crystal & system & method & highest single-atom vibrational wavenumber with all other atoms frozen [cm⁻¹] \\
\hline
4H-silicon carbide & titanium–phosphorus defect pair (Ti$_{Si}$–P$_{C}$), 4H polytype, charge +1, C3v symmetry, atom: the defect's P, with 3 Si and 1 Ti as neighbours & PBEsol at r²SCAN's lattice & 436 \\